DFT results

At the LAK on r2SCAN geometries level, an O atom (bonded to 1 In and 3 Ga at 1.90 to 2.20 Å) in amorphous In-Ga mixed oxide with a molar In-to-Ga ratio of 1:5 (defect-free, quenched sample 7) (remark: such values missed their lab check; a learned potential made the glass) shows a ¹⁷O NMR quadrupolar coupling parameter C_Q of 2.96 MHz.